| Compound | System | Theory | out-of-plane kinetic energy of the hydrogen atom at 2.15 fs [eV] | out-of-plane kinetic energy of the hydrogen atom at 4.98 fs [eV] | out-of-plane kinetic energy of the hydrogen atom at 9.26 fs [eV] | out-of-plane kinetic energy of the hydrogen atom at 15.41 fs [eV] |
|---|---|---|---|---|---|---|
| clean Si(100)-p(2×2) (buckled dimers) + 0.8 HF/nm² | recoil ejection of H from the surface, individual trajectory of hydrogen recoiling perpendicularly outward from 0.07 Å below the slab's highest atom, initial kinetic energy 3.666 eV, 1 H–Si bond to the surface, 0 K, 1.18 nm² cell | r2SCAN molecular dynamics | 2.56 | 1.15 | 0.50 | 0.24 |